a-C-Si-H (31 at.% Si and 29 at.% H, balance C, 1.736 g/cc) / r2SCAN+rVV10 (remark: a learned potential made the glass) / harmonic heat capacity (100 K) 0.205 J/(g K) / harmonic heat capacity (150 K) 0.383 J/(g K) / harmonic heat capacity (200 K) 0.561 J/(g K) / harmonic heat capacity (250 K) 0.726 J/(g K) / harmonic heat capacity (300 K) 0.869 J/(g K) / harmonic heat capacity (400 K) 1.09 J/(g K)
a-Si0.89P0.11O2.055 / r2SCAN+rVV10 (remark: a learned potential made the glass; this method failed its lab check; its conductivities tend to be low) / Allen-Feldman thermal conductivity (600 K) 1.13 W/(m K)
a-Hf–O (33.3 at.% Hf and 66.7 at.% O), Tl_Hf, mean over sites / HSE06 (remark: this method missed its lab check; a learned potential made the glass) / vertical level above valence band (charge -3 to -2) 1.37 eV / vertical level below conduction band (charge -3 to -2) 4.25 eV
a-Ta0.36Bi0.14Te0.5O2.11 / r2SCAN+rVV10 (remark: a learned potential made the glass; this method failed its lab check; its conductivities tend to be low) / Allen-Feldman thermal conductivity (600 K) 0.658 W/(m K)
a-C-H-B (24 at.% H and 15 at.% B, balance C, 2.814 g/cc) / r2SCAN+rVV10 (remark: a learned potential made the glass; the glass is under strong stress) / mean Born charge (B) 1.01 e / mean Born charge (C) -0.26 e / mean Born charge (H) 0.00 e
a-Ta0.58Pb0.42O1.87 / r2SCAN with HSE06's shift (remark: a learned potential made the glass) / theoretical Tauc gap 4.096 eV / refractive index at 633 nm 2.224
a-Ta–O (28.6 at.% Ta and 71.4 at.% O), Br_O / HSE06 (remark: this method failed its lab check; a learned potential made the glass) / standard deviation over sites of the transition level above valence band (+1/0) 0.28 eV / standard deviation over sites of the transition level above valence band (0/-1) 0.09 eV / standard deviation over sites of the transition level above valence band (+1/-1) 0.17 eV
a-Ge0.43Si0.17Se0.4 / r2SCAN+rVV10 (remark: a learned potential made the glass) / mean Born charge (Ge) 0.98 e / mean Born charge (Se) -1.73 e / mean Born charge (Si) 1.66 e
a-Hf0.56Ti0.44O2 / r2SCAN+rVV10 (remark: a learned potential made the glass) / density 7.11 g/cm³
amorphous Zr2Al2O7, interstitial C / HSE06 (remark: this method missed its lab check; a learned potential made the glass; often inside a band) / standard deviation over sites of the vertical level above valence band (charge +2 to +3) 0.14 eV
amorphous Si20Te50S30 / r2SCAN+rVV10 (remark: a learned potential made the glass; this method failed its lab check; its conductivities tend to be low) / Allen-Feldman thermal conductivity at 300 K 0.127 W/(m K) / thermal diffusivity at 300 K 0.112 mm²/s
amorphous Ge30Ag19Te51 / r2SCAN+rVV10 (remark: a learned potential made the glass) / harmonic heat capacity (500 K) 0.230 J/(g K) / harmonic heat capacity (600 K) 0.231 J/(g K)